First-principles data

1. Zr4Mo3Re5 in P-6m2, No. 187, spin-orbit: if heavy: the bands' velocities (r²SCAN, with PBEsol's spin-orbit correction) unscreened free-carrier plasma energy (r2SCAN meta-GGA, any SOC correction included) 3.09 eV
2. alpha-Hf: the bands' velocities (r²SCAN, with PBEsol's spin-orbit correction) unscreened free-carrier plasma energy (r2SCAN meta-GGA, any SOC correction included) 4.10 eV
3. HfTi3Ir4GeSb3 in R3m, No. 160, spin-orbit: if heavy: the bands' velocities (r²SCAN, with PBEsol's spin-orbit correction) unscreened free-carrier plasma energy (r2SCAN meta-GGA, any SOC correction included) 1.56 eV
4. Sc2SbTe in Pmma, spin-orbit: if heavy: the bands' velocities (r²SCAN, with PBEsol's spin-orbit correction) unscreened free-carrier plasma energy (r2SCAN meta-GGA, any SOC correction included) 3.10 eV
5. Hf4C3N in R-3m, No. 166, spin-orbit: if heavy: the bands' velocities (r²SCAN, with PBEsol's spin-orbit correction) unscreened free-carrier plasma energy (r2SCAN meta-GGA, any SOC correction included) 4.67 eV
6. Mg3Ta3Au4 in P4/mmm, spin-orbit: if heavy: the bands' velocities (r²SCAN, with PBEsol's spin-orbit correction) unscreened free-carrier plasma energy (r2SCAN meta-GGA, any SOC correction included) 4.84 eV
7. Ca2Hf2N3 in R-3m, No. 166, spin-orbit: if heavy: the bands' velocities (r²SCAN, with PBEsol's spin-orbit correction) unscreened free-carrier plasma energy (r2SCAN meta-GGA, any SOC correction included) 4.38 eV
8. Hf2AlSi2 in Immm, No. 71: the bands' velocities (r²SCAN, with PBEsol's spin-orbit correction) unscreened free-carrier plasma energy (r2SCAN meta-GGA, any SOC correction included) 4.21 eV
9. Lu5Sn3O in P63/mcm, spin-orbit: if heavy: the bands' velocities (r²SCAN, with PBEsol's spin-orbit correction) unscreened free-carrier plasma energy (r2SCAN meta-GGA, any SOC correction included) 1.88 eV
10. HgIn2Te2 in P21/m: the bands' velocities (r²SCAN, with PBEsol's spin-orbit correction) unscreened free-carrier plasma energy (r2SCAN meta-GGA, any SOC correction included) 4.04 eV
11. Y2BiTe2 in P4/nmm, No. 129, spin-orbit: if heavy: the bands' velocities (r²SCAN, with PBEsol's spin-orbit correction) unscreened free-carrier plasma energy (r2SCAN meta-GGA, any SOC correction included) 3.82 eV
12. TaMo3 in P4/mmm, No. 123, spin-orbit: if heavy: the bands' velocities (r²SCAN, with PBEsol's spin-orbit correction) unscreened free-carrier plasma energy (r2SCAN meta-GGA, any SOC correction included) 7.03 eV
13. Zr2BeSiTe in P-6m2, spin-orbit: if heavy: the bands' velocities (r²SCAN, with PBEsol's spin-orbit correction) unscreened free-carrier plasma energy (r2SCAN meta-GGA, any SOC correction included) 2.57 eV
14. TaMoCN in P3m1, No. 156, spin-orbit: if heavy: the bands' velocities (r²SCAN, with PBEsol's spin-orbit correction) unscreened free-carrier plasma energy (r2SCAN meta-GGA, any SOC correction included) 1.78 eV
15. RbLiScIn3Te6 in R3m, No. 160, spin-orbit: if heavy: the bands' velocities (r²SCAN, with PBEsol's spin-orbit correction) unscreened free-carrier plasma energy (r2SCAN meta-GGA, any SOC correction included) 2.58 eV
16. HfSi2 in Fddd, No. 70, spin-orbit: if heavy: the bands' velocities (r²SCAN, with PBEsol's spin-orbit correction) unscreened free-carrier plasma energy (r2SCAN meta-GGA, any SOC correction included) 5.83 eV
17. Ca2Au5Zn5 in Pmmm, No. 47: the bands' velocities (r²SCAN, with PBEsol's spin-orbit correction) unscreened free-carrier plasma energy (r2SCAN meta-GGA, any SOC correction included) 5.95 eV
18. Ni2PdSn4 in R-3m, No. 166, spin-orbit: if heavy: the bands' velocities (r²SCAN, with PBEsol's spin-orbit correction) unscreened free-carrier plasma energy (r2SCAN meta-GGA, any SOC correction included) 6.16 eV
19. Lu2SnC in R-3m, No. 166, spin-orbit: if heavy: the bands' velocities (r²SCAN, with PBEsol's spin-orbit correction) unscreened free-carrier plasma energy (r2SCAN meta-GGA, any SOC correction included) 4.71 eV
20. Pt6AsTe3 in R3m, No. 160, spin-orbit: if heavy: the bands' velocities (r²SCAN, with PBEsol's spin-orbit correction) unscreened free-carrier plasma energy (r2SCAN meta-GGA, any SOC correction included) 3.70 eV
21. Ta2N in Pnnm, No. 58, spin-orbit: if heavy: the bands' velocities (r²SCAN, with PBEsol's spin-orbit correction) unscreened free-carrier plasma energy (r2SCAN meta-GGA, any SOC correction included) 5.18 eV
22. ZrPd2Pt in P4/mmm, No. 123, spin-orbit: if heavy: the bands' velocities (r²SCAN, with PBEsol's spin-orbit correction) unscreened free-carrier plasma energy (r2SCAN meta-GGA, any SOC correction included) 2.55 eV
23. Ta5NbRe4 in P4/mmm, No. 123, spin-orbit: if heavy: the bands' velocities (r²SCAN, with PBEsol's spin-orbit correction) unscreened free-carrier plasma energy (r2SCAN meta-GGA, any SOC correction included) 4.84 eV
24. TaMo2 in Cmcm: the bands' velocities (r²SCAN, with PBEsol's spin-orbit correction) unscreened free-carrier plasma energy (r2SCAN meta-GGA, any SOC correction included) 6.59 eV
25. Sc5As4Te in Immm, No. 71: the bands' velocities (r²SCAN, with PBEsol's spin-orbit correction) unscreened free-carrier plasma energy (r2SCAN meta-GGA, any SOC correction included) 3.07 eV
26. In5Te6 in C2/m, No. 12: the bands' velocities (r²SCAN, with PBEsol's spin-orbit correction) unscreened free-carrier plasma energy (r2SCAN meta-GGA, any SOC correction included) 3.85 eV
27. Pt5Te6 in R-3m, spin-orbit: if heavy: the bands' velocities (r²SCAN, with PBEsol's spin-orbit correction) unscreened free-carrier plasma energy (r2SCAN meta-GGA, any SOC correction included) 3.81 eV
28. Ta2Mo4C3N3 in Imm2, spin-orbit: if heavy: the bands' velocities (r²SCAN, with PBEsol's spin-orbit correction) unscreened free-carrier plasma energy (r2SCAN meta-GGA, any SOC correction included) 2.82 eV
29. LuBiO2 in R-3m, No. 166: the bands' velocities (r²SCAN, with PBEsol's spin-orbit correction) unscreened free-carrier plasma energy (r2SCAN meta-GGA, any SOC correction included) 5.12 eV
30. PbSn3As4 in Cmmm, No. 65, spin-orbit: if heavy: the bands' velocities (r²SCAN, with PBEsol's spin-orbit correction) unscreened free-carrier plasma energy (r2SCAN meta-GGA, any SOC correction included) 6.77 eV
31. HfZrN2 in P63/mmc, No. 194, spin-orbit: if heavy: the bands' velocities (r²SCAN, with PBEsol's spin-orbit correction) unscreened free-carrier plasma energy (r2SCAN meta-GGA, any SOC correction included) 1.68 eV
32. BiZr3Te2 in P-62m, No. 189, spin-orbit: if heavy: the bands' velocities (r²SCAN, with PBEsol's spin-orbit correction) unscreened free-carrier plasma energy (r2SCAN meta-GGA, any SOC correction included) 2.66 eV